Calculated properties

- dried amorphous SiO2, with strained, exposed Si and 1.4 free OH per nm², C atom (bonded to 3 H, and to Si of the surface) of intact adsorbed AlMe3, coverage 0.69 per nm²: r2SCAN ΔSCF on r2SCAN+rVV10 geometries (remark: not checked against measurements; one small patch, and a learned potential made the glass; the surface is metastable, as it has a lower form; partly dissociated, with a bond stretched by over 18%; at best metastable, as a reacted form is lower) core-level C 1s binding-energy shift (relative to C bonded to 3 H and Al in gaseous AlMe3) 1.05 eV, initial-state part of the C 1s shift (relative to C bonded to 3 H and Al in gaseous AlMe3) 1.90 eV, final-state (screening) part of the C 1s shift (relative to C bonded to 3 H and Al in gaseous AlMe3) -0.85 eV